When Sr3Ca3Sn2O [P3m1] (1 + 1 superlattice) is calculated with WC (remark: doubtful: the average over energy may be far from the value at the Fermi level itself, and can even change the other way), the density of electronic states g(E) within roughly 0.4 eV on either side of the Fermi level is 0.311 states/eV per atom.
We ran optB88-vdW on MoPdPt [Cmmm, orthorhombic] (periodic 1/1 multilayer) and found that its average volume per atom is 15.4 Å^3/atom.
We ran PET-OMAD-S (machine-learned potential) on TiTaRe2Mo2 [Imm2] (1 + 1 superlattice) and found that its arithmetic mean of the Voigt and Reuss shear moduli is 64.64 GPa, its E$_{VRH}$ is 178.1 GPa, its max. Γ phonon freq. (computed cell) is 339.1 1/cm, its ν$_{VRH}$ is 0.378, its longitudinal sound speed in the polycrystalline material is 4.931 km/s and its aggregate shear-wave velocity V$_S$ is 2.186 km/s.
We ran DFT-r2SCAN on Cu$_3$FeS$_2$Se$_2$ [P$\bar{4}$2m, tetragonal] (periodic 2/2 multilayer) and found that its average volume per atom is 19.9 Å^3/atom.
We ran SOGGA on Ag$_2$FeNiZn$_4$ [P4/mmm, tetragonal] and found that its density of electronic states g(E) within roughly 0.4 eV on either side of the Fermi level is 0.531 states/eV per atom, its spin polarisation in the vicinity of the Fermi level is -26.94 % and its maximum local spin moment is 2.288 Bohr magnetons.
When Co2Al2SiGe [P4/nmm] (2 + 2 superlattice) is calculated with SOGGA11, the formation energy is -0.45 eV/atom.
When C$_2$GeSi$_2$Sn [I$\bar{4}$m2, tetragonal] (periodic 1/1 multilayer) is calculated with DFT-PBEsol, the formation energy is 0.42 eV/atom.
We ran DFT-r2SCAN on CoCr$_3$Ta$_2$ [R$\bar{3}$m, rhombohedral] and found that its calculated energy band gap is 0.00 eV.